{"formula": "Cs2PbCrCl6", "sg": "I4/m", "case": "Ag_Pb defect, 1 out of 4", "xc": "HSE06", "spin polarization ratio near the Fermi energy [%]": 100, "total spin moment per cell [μB]": 15, "maximum local spin moment [μB]": 3.492}
{"formula": "Co5NiSe8", "sg": "I-4m2", "case": "neutral Ni_i defect, 28 atoms per supercell", "xc": "HSE06", "remark": "doubtful: the cells may be in different spin or electronic states, so their differences needn't come from the stated change", "D(E) averaged from about 0.4 eV below to about 0.4 eV above E_F [states/eV per atom]": 0.320}
{"formula": "ordered Ga0.375Al0.625P0.125As0.875", "sg": "Pm", "xc": "MS2", "remark": "doubtful: it includes the strain energy of another functional's geometry", "formation energy from the elements [eV atom⁻¹]": -0.5}
{"formula": "MnAu2", "sg": "Pnma", "case": "neutral V_Mn defect, Au-rich limit, 24-atom supercell", "xc": "r2SCAN", "formation enthalpy [eV]": 0.4}